Simulation summary

Crystal & Space group & Case & Method & Remark & Result \\
\hline
the (11-24)[1-100] symmetric tilt grain boundary in hcp Zr & - & - & DFT-r2SCAN & not checked against measurements; r2SCAN puts another bulk phase lower; a lower structure may exist; may depend on the cell's size; the boundary is a wide layer & W$_{sep}$ referenced to bulk-cut surfaces after relaxation 3.38 J/m2 \\
bare W(110) & - & (tert-butylimido)tris(dimethylamido)tantalum adsorbed on a full inhibitor layer of aniline (bound by aniline → C6H6N* + ½ H2; 2.0 per nm²), 1.48 nm² cell & transition-state theory on r2SCAN+rVV10 & not checked against measurements; with estimated vibrations & Arrhenius activation energy E$_{a}$,des for desorption of the intact molecule, T = 250 °C 1.03 eV; log10 of the prefactor of molecular desorption in s⁻¹ at 250 °C 19.8; log10 k$_{des}$ (k$_{des}$ in s⁻¹) for desorption of the intact molecule at 150 °C 7.5; log10 k$_{des}$ (k$_{des}$ in s⁻¹) for desorption of the intact molecule at 250 °C 9.8; log10 k$_{des}$ (k$_{des}$ in s⁻¹) for desorption of the intact molecule at 350 °C 11.4 \\
interstitial H near the interface of amorphous HfO2 on amorphous In3GaZn2O8 & - & 0.8 Å into the amorphous In3GaZn2O8 from interface 2, bonded to 1 O at charge +1, bonded to 1 In at charge -1 & TASK & one site in one model; shallow levels aren't counted & stable charge q between the valence and conduction band edges of a-In$_{3}$GaZn$_{2}$O$_{8}$ 1 e \\
the aqueous cleavage of the Si-Cl bond of Si(OSiH3)2(OH)-Cl (a cluster model of SiO2 with leftover Cl) by HF2⁻ & - & 3 further explicit waters, etchant at 1 mol/L, an alternative to the lowest path found, associative path & ωB97M-V/C-PCM//B3LYP-D4 & this method missed its lab check & largest free energy barrier at 25 °C measured from the reactants or any preceding minimum 41.1 kJ mol⁻¹ \\
2×1-reconstructed Si(001), otherwise H-terminated & - & reaction Si2H5* + H* → SiH2* + SiH4(g) (elimination from an adsorbed fragment; the group's SiH3 leaves with the other site's H, and its Si atom bonds to that site) at the two atoms of one dimer (Ge-Si2H5 and Ge-H), 2.36 nm² cell & rev-vdW-DF2//r2SCAN+rVV10 & not checked against measurements & reaction energy ΔE$_{r}$ to the isolated products 1.10 eV; reaction energy with products still adsorbed 0.87 eV; E$_{des}$ (product) 0.22 eV \\
amorphous GaZnO_x (Ga/Zn = 1/1) & - & Ga atom (bonded to 4 O; 3.49 Å from the defect) at interstitial H (charge -1; as H on metal; nearest metals Zn at 1.6 Å, Ga at 2.6 Å, Zn at 2.6 Å, Zn at 3.0 Å and Ga at 3.1 Å) & DFT-r2SCAN & such values missed their lab check; a learned potential made the glass; usually not the lowest form at this charge & ⁷¹Ga QCC (C_Q) -16.3 MHz; EFG asymmetry parameter η 0.42 \\
amorphous InZnO_x (In/Zn = 1/3) & - & O atom (bonded to 1 In and 3 Zn; 3.61 Å from the defect) at an O vacancy holding two H (charge +2; as one H on metal and a hydroxyl; the missing O was bonded to 1 In and 3 Zn; nearest metals Zn at 1.9 Å, Zn at 1.9 Å, In at 2.4 Å, Zn at 2.5 Å and Zn at 3.0 Å) & DFT-r2SCAN & not checked against measurements; a learned potential made the glass; without the cell's charged background, about 0.2 eV higher per unit of positive charge; with the core hole its sign may differ & initial-state contribution to the O 1s binding energy shift from the average over O atoms in the defect-free film 0.26 eV; initial-state ΔBE(O 1s) vs. the same atom without the defect 0.08 eV \\
R-type MoSe$_{2}$ homobilayer midway between the AbA BcB and AbA CaC registries & - & at +4% biaxial strain, sites lettered from the bottom, anions in capitals & optB86b-vdW & not checked against measurements; sensitive to the choice of valence shells & total energy minus that of the AbA BcB stacking sequence 20.18 meV per unit cell; vertical distance between the nearest atomic planes of adjacent layers 3.213 angstrom \\
W4/Cu(100) & - & unreacted with the surface & RPBE & the same calculation in r2SCAN+rVV10 missed its lab check & energy of the heaped or upright form less the flat-lying form 1.18 eV \\
bare Ru(10$\bar{1}$0) surface & - & H2 adsorbed, 0.92 nm² cell & r2SCAN+rVV10 & r2SCAN+rVV10's magnetism here may be an artefact; the adsorbed molecule has a nearly broken bond & dipole moment change per cell upon adsorption (positive end outward = positive) 0.07 e Å; adsorption-induced work function change -0.13 eV; vibrational zero-point term in the adsorption energy 0.07 eV; entropy change on adsorption (harmonic approximation, 250 °C, 1 bar) -106 J/(mol K) \\
isolated neutral He–I atom pair & - & lowest electronic state found, relative to the separate atoms & scalar-relativistic MP2 & not checked against measurements & E$_{int}$ at R = 0.8 Å 62.50 eV; E$_{int}$ at R = 0.9 Å 40.06 eV; E$_{int}$ at R = 1 Å 26.43 eV; E$_{int}$ at R = 1.1 Å 18.01 eV; E$_{int}$ at R = 1.2 Å 12.59 eV; E$_{int}$ at R = 1.3 Å 8.952 eV \\
vacant O site near the interface of (001)-oriented monoclinic HfO$_{2}$ on amorphous SiO$_{2}$ & - & 1.9 Å into the amorphous SiO2 from interface 2, at a site bonded to 2 Si, Fermi level at the VBM of monoclinic HfO2, against O2 molecules & DFT-HSE06 & one site in one model; a nearby site is lower; a lower state of another sort isn't counted; not checked against measurements & defect formation energy in charge state +2 0.11 eV \\
phenol adsorbed on fluorinated α-Al2O3(0001), with 15.3 bridging F per nm² & - & coverage 0.73 per nm², intact & ωB97M-V//r2SCAN+rVV10 & not checked against measurements & binding energy to the surface (negative if bound) -0.50 eV \\
Nb & Im-3m & free-standing 1.09 nm diameter [110] nanowire, 24 atoms per repeat & PBEsol on rescaled r2SCAN geometries & functionals differ widely on its moments & density of states at the Fermi level 0.904 states/(eV atom) \\
gas-phase ligand exchange between WOF$_{4}$ and SiH$_{2}$Cl$_{2}$ to form WOClF$_{3}$ and SiH$_{2}$ClF & - & - & ωB97M-V//ωB97X-D3(BJ) & not checked against measurements & enthalpy change from reactants to products at 298 K -16.8 kJ mol⁻¹; Δ$_{r}$G(100 °C, 1 bar) -22.8 kJ mol⁻¹; Δ$_{r}$G(200 °C, 1 bar) -24.3 kJ mol⁻¹; Δ$_{r}$G(300 °C, 1 bar) -25.8 kJ mol⁻¹; Δ$_{r}$G(400 °C, 1 bar) -27.2 kJ mol⁻¹ \\
interstitial oxygen in amorphous Ga$_{2}$O$_{3}$ & - & at a site where it rests at charge 0 as a peroxide ion, with O bonded to Ga at 1.95 Å, Ga at 2.10 Å, and O bonded to Ga at 1.93 Å, Ga at 2.01 Å & HISS & a learned potential made the glass; not checked against measurements, and a related check on crystals missed; a single hole may be bound too weakly; one site in one model & (−/0) CTL below the CBM 1.99 eV; (2−/−) CTL below the CBM 2.14 eV; (−/0) CTL above the VBM 2.69 eV; (2−/−) CTL above the VBM 2.54 eV \\
monoclinic ZrO2 & P21/c & As on O's site, charge 0, spin 1/2, on the O site with 3 Zr at a mean 2.09 Å, about C1 symmetry, nucleus: Zr with 6 O at 2.07 to 2.29 Å and 1 As at 2.53 Å, 2.53 Å from the atom with the most spin & r2SCAN on HSE06 geometries & this charge is never the stable one; the isotropic part is numerically unsure by about 3 MHz; the isotropic part lacks core polarization; in a test radical the isotropic part was over 25% off the all-electron value & ⁹¹Zr isotropic hyperfine coupling constant -49.2 MHz \\
transition state for the gas-phase ligand-exchange reaction NbCl$_{5}$ + SiH(CH$_{3}$)$_{3}$ → NbHCl$_{4}$ + SiCl(CH$_{3}$)$_{3}$ & - & singlet path & ωB97X-D3(BJ) & - & absolute frequency of the imaginary mode 164 cm-1; Nb···Si separation in the additional bonding contact between the reactants 3.29 angstrom; Mayer bond order of the extra niobium–silicon bond connecting the two reactant fragments 0.18; net Hirshfeld charge on the first reactant moiety -0.08 e \\
amorphous In-Ga-Zn-O (In:Ga:Zn = 2:1:1) & - & O atom (neighbours Ga at 1.87 Å (which has 3 O), Zn at 2.02 Å (4 O), In at 2.22 Å (5 O), In at 2.31 Å (6 O); 2.91 Å from the defect) at interstitial H (charge -1; as H on metal; nearest metals Ga at 1.5 Å, In at 2.3 Å, In at 2.9 Å, In at 3.1 Å and In at 3.3 Å) & r2SCAN ΔSCF & not checked against measurements; a learned potential made the glass; usually not the lowest form at this charge; includes a lasting rearrangement of the glass; without the cell's charged background, about 0.2 eV higher per unit of positive charge & O 1s binding energy relative to the average for oxygen in the defect-free film 0.53 eV \\
TiN(111), with a full layer of O in the places of the next N, and H on one O in three & - & reaction O-H* + butanal → O-(butanal·H)*, 0.93 nm² cell & rev-vdW-DF2//r2SCAN+rVV10 & not checked against measurements & reaction energy before product desorption, relative to the separated reactants, with the surface annealed -0.75 eV \\
PH3 adsorbed on GaN(0001), with NH2 on three in four of the top Ga atoms and NH3 on the rest & - & coverage 0.95 per nm², intact & ωB97M-V//r2SCAN+rVV10 & not checked against measurements; the slab has an unscreened polarization field & binding energy to the surface (negative if bound) -0.24 eV \\
Mo on Se's site in free-standing monolayer MoSSe (Janus 2H) & - & - & r2SCAN+rVV10+SOC & such values missed their lab check & (0/+) CTL above the VBM 0.32 eV; (0/+) CTL below the CBM 1.28 eV; ε(+1/0) vs. vacuum -5.50 eV; (−/0) CTL above the VBM 1.27 eV; (−/0) CTL below the CBM 0.33 eV; ε(0/-1) vs. vacuum -4.54 eV \\
low-density amorphous InGaZnO$_{4}$ (5.24 g/cm³) & - & Ga atom (bonded to 5 O; 2.37 Å from the defect) at interstitial H (charge -1; as a hydroxyl; nearest metals Ga at 2.4 Å, Zn at 2.5 Å, Ga at 3.1 Å, Ga at 3.6 Å and Zn at 3.6 Å) & DFT-r2SCAN & not checked against measurements; a learned potential made the glass; it may ionize in a larger cell; metals trap two of the electrons, and in HSE06 such forms are almost never as stable as charge +1; includes a lasting rearrangement of the glass; without the cell's charged background, about 0.2 eV higher per unit of positive charge; with the core hole its sign may differ & initial-state contribution to the Ga 1s binding energy shift from the average over Ga atoms in the defect-free film -0.42 eV; initial-state ΔBE(Ga 1s) vs. the same atom without the defect -0.12 eV \\
vacant S site in free-standing monolayer 1T-HfS$_{2}$ & - & - & DFT-HSE06 & such sites, shapes and spins missed their lab check & spin magnetic moment per supercell, charge state +2 0.0 μ_B \\